Crystal & Space group & Case & Method & Formation energy [eV] \\
\hline
MnTi$_{2}$O$_{6}$ & P2$_{1}$/c, monoclinic & neutral O-site vacancy, oxygen chemical potential at its upper limit & r2SCAN & 2.50 \\
Hf$_{3}$SnO$_{2}$(AsO$_{4}$)$_{4}$ & Cm, monoclinic & neutral O-site vacancy, oxygen chemical potential at its upper limit & r2SCAN & 2.31 \\
YCu$_{3}$Al$_{4}$O$_{12}$ & Im$\bar{3}$, cubic & neutral O-site vacancy, oxygen chemical potential at its upper limit & r2SCAN & 2.93 \\
KBa$_{4}$Hf$_{5}$N$_{10}$ & P4/n, tetragonal & neutral N-site vacancy, nitrogen chemical potential at its upper limit & r2SCAN & 0.26 \\
Cs$_{12}$Ag$_{6}$BiTa$_{5}$Te$_{24}$ & F222, orthorhombic & neutral Ag-site vacancy, silver chemical potential at its upper limit & r2SCAN+rVV10 & 0.81 \\
Tl16La7UCl40 & Cm & neutral Cl vacancy, Cl-rich & r2SCAN+rVV10 & 4.12 \\
M-type GdTaO$_{4}$ & - & neutral O-site vacancy, oxygen chemical potential at its upper limit & r2SCAN & 6.35 \\
IrOs$_{2}$O$_{6}$ & P4$_{2}$/mnm, tetragonal & neutral O-site vacancy, oxygen chemical potential at its upper limit & r2SCAN & 4.08 \\